Simulation summary

SCAN gives M'-type lutetium tantalate ((010)-plane biaxial strain: +1.5%) a hole effective mass mh* harmonically averaged over directions of 1.625 m_e.
GGA-PBEsol gives hexagonal Hf-Rh-Pb compound Hf6RhPb2 (P-62m, No. 189) (under uniaxial strain of -1% in the [0001] direction) an average volume per atom of 21.0 Å^3/atom.
r2SCAN meta-GGA gives monoclinic Sn3Ge2Si7 (Cm, No. 8) (under uniaxial strain of +2.4% in the [001] direction) a distance from tin to the furthest atom in its first coordination sphere of 2.765 Å and an average Poisson strain of -0.700 %.
HSE06 hybrid DFT predicts that monoclinic cesium sodium zinc sulfide CsNaZnS2 (C2/c, No. 15) (under uniaxial strain of -1.5% in the [100] direction) has a calculated bandgap energy of 3.54 eV.
DFT-LDA gives monoclinic ordered ZnSe0.2Te0.8 (Cm, No. 8) a hole effective mass mh* harmonically averaged over directions of 0.195 m_e.
r2SCAN+D4 predicts that orthorhombic CBrN (Imm2, No. 44) has an average volume per atom of 24.4 Å^3/atom.
GW (G₀W₀@r2SCAN) predicts that cubic potassium hexabromotellurate has a calculated minimum direct band gap of 3.772 eV.
GGA-PBEsol gives V2Co3Pd (C2) a mean Pd-site bond distance (CN = 12) of 2.557 Å.
HSE06 hybrid DFT gives trigonal Ga2Al2NP3 (P3m1, No. 156) (+3% [0001] uniaxial strain, lateral dimensions fixed) an average nearest-neighbor distance of 2.214 Å, a d_min(P–first shell) of 2.309 Å and a distance from phosphorus to the furthest atom in its first coordination sphere of 2.421 Å.
PET-OMat-S (machine-learned potential) predicts that tetragonal Hf2MnIr2NiAl2 (P-4m2, No. 115) (remark: without LO-TO splitting) has a highest optical phonon frequency at Γ of 310 cm-1.
TM predicts that rhombohedral calcium rhodium fluoride CaRhF6 (R-3m, No. 166) has a mean density of states in a window of roughly ±0.2 eV centred on EF of 0.592 states/eV per atom, a spin polarization P close to the Fermi level of -99.51 % and a maximum local spin moment of 0.637 Bohr magnetons.
GGA-PBEsol gives hexagonal La3Sb2Te (P63/mmc, No. 194) a mean density of states in a window of roughly ±0.4 eV centred on EF of 0.399 states/eV per atom.
PET-OMAD-S (machine-learned potential) gives tetragonal strontium copper germanide SrCuGe3 (I4mm, No. 107) an elastic modulus C44 of 33.73 GPa, a Poisson's ratio νH in the Hill approximation of 0.325, a polycrystalline P-wave velocity of 4.033 km s⁻¹, a shear sound speed (polycrystalline) of 2.053 km s⁻¹ and a Debye temperature from elastic constants of 254.3 K.
r2SCAN meta-GGA predicts that trigonal CaBiAsO6 (P312, No. 149) has a formation energy of -1.71 eV per atom.
PET-OMat-S (machine-learned potential) gives tetragonal Mn-Pd-Pt compound Mn4Pd4Pt5 (I4/m, No. 87) an elastic modulus C44 of 82.76 GPa, a Poisson's ratio νH in the Hill approximation of 0.340, a polycrystalline P-wave velocity of 4.147 km s⁻¹, a shear sound speed (polycrystalline) of 2.042 km s⁻¹ and a Debye temperature from elastic constants of 276.0 K.
PBEsol+DMFT predicts that trigonal NiAgB2Br8 (P-3m1, No. 164) has a largest long-lived d-shell local moment in the paramagnetic state of 0.971 Bohr magnetons and a max. instantaneous d moment of 1.018 Bohr magnetons.
optB86b-vdW predicts that monoclinic W-Pt-Ni compound W2Pt4Ni3 (C2/m, No. 12) has a mean density of states in a window of roughly ±0.2 eV centred on EF of 0.476 states/eV per atom.
r2SCAN meta-GGA gives orthorhombic Pt-Ni-Cu compound Pt2NiCu9 (Cmmm, No. 65) (+4.5% (001) biaxial strain, out-of-plane dimension fixed) an average nearest-neighbor distance of 2.612 Å, a d_min(Cu–first shell) of 2.576 Å and a distance from copper to the furthest atom in its first coordination sphere of 2.790 Å.
GGA-PBEsol gives TiIrCoCu (F-43m) a formation energy of -0.28 eV per atom.
GGA-PBEsol gives monoclinic barium strontium zirconium oxide BaSrZr3O8 (Cm, No. 8) (remark: without LO-TO splitting) a highest optical phonon frequency at Γ of 638 cm-1.
GGA-PBEsol gives CrSi2 (P4/mmm) (remark: not the ground state) a volumetric mass density of 4.494 g cm⁻³, an average nearest-neighbor distance of 2.379 Å, a unit-cell edge length a of 2.727 Å, a length of lattice vector c of 5.374 Å and a mean Cr-site bond distance (CN = 8) of 2.453 Å. In experiments on CrSi2 (C40, P6222), the density is 5 g/cm³ (pycnometry).
r2SCAN meta-GGA predicts that trigonal barium molybdenum tungsten oxide BaMoWO6 (P-31c, No. 163) has a formation energy of -2.50 eV per atom.
SevenNet-0 (machine-learned potential) predicts that orthorhombic Ba-Rh-Pd-Sn compound Ba2RhPdSn4 (Amm2, No. 38) ((100)-plane biaxial strain: -1.5%) (remark: doubtful: it relaxed to a cell whose proportions differ from the given one's by over 8%) has an average volume per atom of 27.4 Å^3/atom.
rVV10 gives trigonal vanadium titanium molybdenum sulfide VTiMoS6 (P3m1, No. 156) (remark: doubtful: the average over energy may be far from the value at the Fermi level itself, and can even change the other way) a mean density of states in a window of roughly ±0.2 eV centred on EF of 0.376 states/eV per atom.